r2SCAN run on ZnGeO3 [Amm2, orthorhombic] finished: Pugh's ratio B/G = 2.59, longitudinal sound velocity vL = 5.95 km/s, S-wave velocity VS = 3.01 km/s, average acoustic velocity = 3.37 km/s, Debye temperature (ΘD) = 415 K, amorphous limit of the lattice thermal conductivity = 1.1 W/(m·K)
r2SCAN run on TlCdHfF7 [Cmcm] finished: valence-band separation Ev1 − Ev2 = 0.00 eV
r2SCAN+rVV10 run on Cs3AcNp2Te6 [C2/m, monoclinic] finished: average electron effective mass = 0.50 mₑ
r2SCAN+rVV10 run on rocksalt RaS finished: average QTAIM atomic volume of Ra = 32.5 Å3, average QTAIM atomic volume of S = 38.9 Å3